Computed values

Task: estimate the the study of adsorption in HSE06 (starting from r2SCAN's structures) result for rhombohedral SrNi₄O₈ (0001) (R-3m, rhombohedral) (slab: large).
Answer: H₂O adsorption energy (HSE06) -1.33 eV

Q: What does the study of adsorption in HSE06 (starting from r2SCAN's structures) give for the (10-14) surface of calcite-type GaBO3 (R-3c) (slab: large)?
A: The H₂O adsorption energy (HSE06) is -1.04 eV, the NH₃ adsorption energy (HSE06) is -1.33 eV and the HSE06 adsorption energy difference (H₂O minus NH₃) is 0.29 eV.

Task: estimate the the study of adsorption in HSE06 (starting from r2SCAN's structures) result for the (10-11) surface of 9R-BaMnO3 (R-3m).
Answer: H₂O adsorption energy (HSE06) -0.83 eV

Q: What does the study of adsorption in HSE06 (starting from r2SCAN's structures) give for ilmenite-type zinc metatitanate (0001) (slab: large)?
A: The H₂O adsorption energy (HSE06) is -0.68 eV, the NH₃ adsorption energy (HSE06) is -0.95 eV and the HSE06 adsorption energy difference (H₂O minus NH₃) is 0.27 eV.

Q: What does the study of adsorption in HSE06 (starting from r2SCAN's structures) give for the (10-10) surface of 2H-BaNiO3 (P63/mmc)?
A: The H₂O adsorption energy (HSE06) is -0.84 eV, the NH₃ adsorption energy (HSE06) is -0.51 eV and the HSE06 adsorption energy difference (H₂O minus NH₃) is -0.33 eV.

Q: What does the study of adsorption in HSE06 (starting from r2SCAN's structures) give for β-lithium phosphate (110) (Pmn2₁, orthorhombic)?
A: The H₂O adsorption energy (HSE06) is -0.66 eV, the NH₃ adsorption energy (HSE06) is -0.56 eV and the HSE06 adsorption energy difference (H₂O minus NH₃) is -0.09 eV.

Task: estimate the the study of adsorption in HSE06 (starting from r2SCAN's structures) result for cubic Mg₆GeO₈ (100) (Fm-3m, cubic).
Answer: H₂O adsorption energy (HSE06) -1.65 eV, NH₃ adsorption energy (HSE06) -1.42 eV and HSE06 adsorption energy difference (H₂O minus NH₃) -0.23 eV

Q: What does the study of adsorption in HSE06 (starting from r2SCAN's structures) give for wolframite indium tantalate (010) (P2/c, monoclinic) (slab: large)?
A: The H₂O adsorption energy (HSE06) is -0.90 eV, the NH₃ adsorption energy (HSE06) is -1.07 eV and the HSE06 adsorption energy difference (H₂O minus NH₃) is 0.17 eV.

Q: What does the study of adsorption in HSE06 (starting from r2SCAN's structures) give for orthorhombic vanadium monoxide (010) (Pmmn, orthorhombic)?
A: The H₂O adsorption energy (HSE06) is -0.54 eV, the NH₃ adsorption energy (HSE06) is -0.63 eV and the HSE06 adsorption energy difference (H₂O minus NH₃) is 0.10 eV.

Q: What does the study of adsorption in HSE06 (starting from r2SCAN's structures) give for the (100) surface of ZrSiO4 (I41/amd)?
A: The H₂O adsorption energy (HSE06) is -0.89 eV, the NH₃ adsorption energy (HSE06) is -1.05 eV and the HSE06 adsorption energy difference (H₂O minus NH₃) is 0.16 eV.

Task: estimate the the study of adsorption in HSE06 (starting from r2SCAN's structures) result for the (001) surface of ZrGeO4 (I41/a) (slab: large).
Answer: H₂O adsorption energy (HSE06) -0.82 eV, NH₃ adsorption energy (HSE06) -0.90 eV and HSE06 adsorption energy difference (H₂O minus NH₃) 0.08 eV